CsCaPO4 (P21/m) by r2SCAN shifted to the HSE06 gap => long-wavelength refractive index 1.62, high-frequency dielectric constant 2.61, n at 589 nm 1.63, double refraction at long wavelengths 0.016, refractive-index anisotropy at 589 nm 0.016, V-number 68
K₂HgGeSe₄ (I4̄2m) by r2SCAN+rVV10 shifted to the HSE06 gap => long-wavelength refractive index 2.43, high-frequency dielectric constant 5.92, n at 589 nm 2.65, double refraction at long wavelengths 0.293, refractive-index anisotropy at 589 nm 0.346, direct-transition absorption onset at α = 1 × 10⁴ cm⁻¹ 2.78 eV
RbRuCl6 (Cccm) by r2SCAN+rVV10 shifted to the HSE06 gap => long-wavelength refractive index 2.24, high-frequency dielectric constant 5.03, n at 589 nm 3.36, double refraction at long wavelengths 0.047, refractive-index anisotropy at 589 nm 0.241, direct-transition absorption onset at α = 1 × 10⁴ cm⁻¹ 2.00 eV
C₁₆H₂₀Mo₆N₆O₂₂Zn (P1̄) by r2SCAN+rVV10 shifted to the HSE06 gap => long-wavelength refractive index 2.03, high-frequency dielectric constant 4.11, n at 589 nm 2.11, double refraction at long wavelengths 0.264, refractive-index anisotropy at 589 nm 0.308, V-number 17
C₂₂H₂₀N₆NiS₄ (P1̄) by r2SCAN+rVV10 shifted to the HSE06 gap => long-wavelength refractive index 1.94, high-frequency dielectric constant 3.78, n at 589 nm 2.17, double refraction at long wavelengths 0.473, refractive-index anisotropy at 589 nm 0.683, direct-transition absorption onset at α = 1 × 10⁴ cm⁻¹ 2.16 eV
CsRbAsP2 (Fmmm) by r2SCAN+rVV10 shifted to the HSE06 gap => long-wavelength refractive index 2.55, high-frequency dielectric constant 6.52, n at 589 nm 2.97, double refraction at long wavelengths 0.709, refractive-index anisotropy at 589 nm 2.266, direct-transition absorption onset at α = 1 × 10⁴ cm⁻¹ 1.59 eV
CaLa₂Cr₂Ti₂O₁₂ (C2) by r2SCAN+U shifted to the HSE06 gap => long-wavelength refractive index 2.40, high-frequency dielectric constant 5.75, n at 589 nm 2.61, double refraction at long wavelengths 0.228, refractive-index anisotropy at 589 nm 0.424, direct-transition absorption onset at α = 1 × 10⁴ cm⁻¹ 1.86 eV
C₂H₁₀CeCl₃O₃ (P1̄) by r2SCAN+rVV10 shifted to the HSE06 gap => long-wavelength refractive index 1.56, high-frequency dielectric constant 2.43, n at 589 nm 1.57, double refraction at long wavelengths 0.061, refractive-index anisotropy at 589 nm 0.063, V-number 78
CrTiAsO₆ (P3̄1c) by r2SCAN+U shifted to the HSE06 gap => long-wavelength refractive index 2.21, high-frequency dielectric constant 4.88, n at 589 nm 2.28, double refraction at long wavelengths 0.107, refractive-index anisotropy at 589 nm 0.111, V-number 22
ZnTa₂O₆ (P321) by r2SCAN shifted to the HSE06 gap => long-wavelength refractive index 2.18, high-frequency dielectric constant 4.74, n at 589 nm 2.23, double refraction at long wavelengths 0.082, refractive-index anisotropy at 589 nm 0.097, V-number 29
C20H15NO3 (P-1) by r2SCAN+rVV10 shifted to the HSE06 gap => long-wavelength refractive index 1.92, high-frequency dielectric constant 3.69, n at 589 nm 2.05, double refraction at long wavelengths 0.425, refractive-index anisotropy at 589 nm 0.548, V-number 6.7
Ba₂Ti₄O₉F₂ (C2/m) by r2SCAN shifted to the HSE06 gap => long-wavelength refractive index 2.10, high-frequency dielectric constant 4.39, n at 589 nm 2.16, double refraction at long wavelengths 0.071, refractive-index anisotropy at 589 nm 0.080, V-number 24